| formula | space group | case | method | remark | result |
|---|---|---|---|---|---|
| SnSiO4 | Cmmm | +6.75% shear strain between [100] and [010] | PBEsol | - | strain energy E_s 8.829 meV atom⁻¹; shear stress σ_s 4.301 GPa |
| Cu3TaSe2S2 | Cmm2 | +1% biaxial strain in the (001) plane | PBE | - | strain energy E_s 2.227 meV atom⁻¹; average in-plane stress (tensile positive) 0.954 GPa |
| Fe2Ni intermetallic | No. 164 | biaxially strained by -0.75% in the (10-10) plane | MEAM (force field) | - | strain energy E_s 1.093 meV atom⁻¹; average in-plane stress (tensile positive) -2.009 GPa |
| Mg4Zn3O7 | Imm2 | +3% biaxial strain in the (010) plane, other dimensions held | PBE | - | strain energy E_s 17.10 meV atom⁻¹; average in-plane stress (tensile positive) 8.820 GPa |
| HfNiGeSi | No. 6 | +2.4% biaxial strain parallel to (001), zero out-of-plane strain | PBEsol | doubtful | strain energy E_s 15.27 meV atom⁻¹ |
| HfZrTiN3 (hafnium zirconium titanium nitride) | No. 156 | biaxially strained by -1.6% in the (0001) plane | MACE-MPA-0 (machine-learned potential) | - | strain energy E_s 8.117 meV atom⁻¹; average in-plane stress (tensile positive) -7.356 GPa |
| La2ScAlO6 (lanthanum scandium aluminum oxide) | No. 87 | uniaxial [100] strain of +2%, laterally clamped | MACE-MPA-0 (machine-learned potential) | - | strain energy E_s 4.115 meV atom⁻¹; applied uniaxial stress (σ > 0 for tension) 5.282 GPa |
| Ti5CN4 | No. 166 | biaxially strained by -2% in the (11-20) plane | GFN1-xTB (tight binding) | - | strain energy E_s 9.632 meV atom⁻¹; average in-plane stress (tensile positive) -8.607 GPa |
| MoCrO6 (molybdenum chromium oxide) | No. 38 | biaxially strained by +1.5% in the (001) plane | MACE-MPA-0 (machine-learned potential) | - | strain energy E_s 2.247 meV atom⁻¹; average in-plane stress (tensile positive) 1.579 GPa |
| LiNbO3-type LiTaO3 | - | biaxially strained by +1.2% in the (0001) plane | PBE | - | strain energy E_s 1.855 meV atom⁻¹; average in-plane stress (tensile positive) 2.584 GPa |
| ScAlO3 | C2/m | -1.6% biaxial strain in the (001) plane | PBE | - | strain energy E_s 6.162 meV atom⁻¹; average in-plane stress (tensile positive) -5.462 GPa |
| CoPd intermetallic | No. 156 | uniaxial [1-100] strain of +1.5%, laterally clamped | EAM (force field) | - | strain energy E_s 2.505 meV atom⁻¹; applied uniaxial stress (σ > 0 for tension) 4.003 GPa |